Compound	Case	Method	Remark	Adsorption energy prior to reaction, negative for binding [eV]	Reaction energy with both reactants and products at infinite separation [eV]
H-terminated Si(110) except at the reaction site	reaction B2H6(g) → BH3* + BH3(g) (dissociative adsorption) at two bonded surface atoms (bare Si and bare Si), cell cross-section 1.25 nm² parallel to the surface	HSE06-D3(BJ)//r2SCAN+rVV10	not checked against measurements	-0.42	0.26